A neutral Cd-on-Zn antisite defect (site 4 of 5) in Zn$_{5}$CdS$_{2}$Se$_{4}$ (#156) (36-atom host supercell, chemical potentials taken from the elemental phases) was studied in r²SCAN, where its ΔE$_{f}$ equals 0.4 eV.
A neutral Zn-on-Ga antisite defect in GaZnAg$_{3}$Mg (#11) (36-atom host supercell, chemical potentials taken from the elemental phases) was studied in r²SCAN+D3(BJ)-ATM, where its ΔE$_{f}$ equals 0.0 eV.
A neutral Sn vacancy in a sheet of Sn2PtS6 (27-atom cell, from the pure elements) was studied in r²SCAN+rVV10 (remark: doubtful: it includes the strain energy of another functional's geometry), where its ΔE$_{f}$ equals 5.2 eV.
Within vdW-DF2, a neutral Sr vacancy in Rh$_{4}$SrP$_{3}$ (#123) (32-atom host supercell, chemical potentials taken from the elemental phases) (remark: doubtful: it includes the strain energy of another functional's geometry) is found to have a ΔE$_{f}$ of 2.5 eV.
Within r²SCAN+rVV10, a neutral S vacancy in Zn$_{4}$SSe$_{3}$ (#8) (32-atom host supercell, chemical potentials taken from the elemental phases) is found to have a ΔE$_{f}$ of 4.2 eV.
A neutral Pd vacancy in palladinite (palladium oxide) (32-site supercell, μ_O at the O-rich limit) was studied in WC (remark: doubtful: it includes the strain energy of another functional's geometry), where its ΔE$_{f}$ equals 0.2 eV.
Within PBEsol, a neutral F vacancy (site 3 of 4) in TiInTlF$_{6}$ (#8) (36-atom host supercell, chemical potentials taken from the elemental phases) is found to have a ΔE$_{f}$ of 4.8 eV.
A neutral Te vacancy (site 3 of 3) in MgZn2Te3 (Cmc21) (24-atom cell, from the pure elements) was studied in PBEsol, where its ΔE$_{f}$ equals 3.1 eV.